Calculated properties

We ran PET-OMat-S+D3(BJ) (machine-learned potential) on the (110) face of chalcopyrite zinc tin nitride in I-42d, #122 (thickness t = 5.0 Å) and found that its surface energy per unit area is 1.83 J m⁻².
When Sr2Au4ZnGe3 in P-4m2 is calculated with LDA, the mean density of states in a window of roughly ±0.4 eV centred on EF is 0.397 states/eV per atom.
When a sheet of Pb2Bi2S5 in P-3m1 (2 layers) is calculated with rev-vdW-DF2, the theoretical Eg^dir is 0.758 eV.
When the (11-20) face of SrPtPdO6 in P312, #149 (thickness t = 7.8 Å) is calculated with r²SCAN, the surface energy per unit area is 1.37 J m⁻².
We ran HSE06 on neutral interstitial F in Cd6STe5 in P3m1, #156 (relative to the pure elements, supercell of 36 atoms) (remark: doubtful: it includes the strain energy of another functional's geometry) and found that its defect formation enthalpy ΔHf is -1.41 eV.
When MgPt5Ga in P4/mmm, #123 is calculated with HISS, the mean density of states in a window of roughly ±0.4 eV centred on EF is 0.519 states/eV per atom.
When ordered BaMgAl0.75Ga0.25 in I4mm, #107 is calculated with PET-OMAD-S (machine-learned potential), the formation energy per atom is -0.18 eV/atom.
When a neutral Ga vacancy (next to 1 In and 3 Te) in a sheet of In2GaTeSe2 (relative to the pure elements, supercell of 36 atoms) is calculated with HSE06 (remark: doubtful: it includes the strain energy of another functional's geometry), the defect formation enthalpy ΔHf is 2.52 eV.
We ran SG4 on Sn substituting for In (site 2 of 3) in In5GaN6 in P2 (1 in 10) and found that its substitutional energy is 0.16 eV.
We ran LDA on a substitutional Ti impurity at the vanadium site in V4W5 in I4/mmm, #139 (x_Ti = 12.5%) and found that its mean density of states in a window of roughly ±0.4 eV centred on EF is 0.847 states/eV per atom.
We ran r²SCAN on a neutral C vacancy (site 2 of 3) in SnSi5C6 in P-4m2, #115 (simulation box of 48 atoms) and found that its average outward displacement of the defect's nearest neighbors is 0.037 Å and its maximum host-atom displacement is 0.056 Å.
We ran r²SCAN on a substitutional Hf impurity at the Ti site (site 2 of 3) in Ti5MoCo4 in P4/mmm, #123 (1 out of 20) and found that its lattice parameter a is 3.039 Å, its unit cell dimension c is 14.70 Å, its ⟨d⟩ from the doped site to its 14 NNs is 2.793 Å and its lattice volume change on a per-atom basis is 0.948 %.